Simulation summary

Q: What does r2SCAN meta-GGA give for F replacing C adjacent to a vacancy on the C sublattice in 4H-CSi (P6₃mc) (4H host, defect of charge -1 at the C site having 4 Si atoms 1.89 Å away) (remark: such values missed their lab check)?
A: The initial-state C 1s BE shift vs. pristine bulk (one atom, 4.5 Å from defect center) is -0.01 eV.

Task: estimate the r2SCAN meta-GGA result for the C self-interstitial adjacent to the H interstitial in diamond (C) (in the q = +1 charge state) (remark: such values missed their lab check).
Answer: initial-state C 1s BE shift vs. pristine bulk (one atom, 0.5 Å from defect center) -0.99 eV, initial-state C 1s BE shift vs. pristine bulk (one atom, 1.5 Å from defect center) 1.59 eV, average change in carbon 1s binding energy from its perfect-crystal value for 2 atoms 1.6 Å from the defect center (initial-state approximation) 0.92 eV, average change in carbon 1s binding energy from its perfect-crystal value for 2 atoms 1.9 Å from the defect center (initial-state approximation) 0.88 eV, initial-state C 1s ΔBE referenced to the defect-free host (1 atom, distance to defect center 2.0 Å, algebraic minimum over 2 nonequivalent sites at that distance) 1.08 eV and initial-state ΔEB(C 1s) w.r.t. perfect crystal (one atom at r = 2.0 Å from defect center, higher-valued of 2 site types at this r) 1.28 eV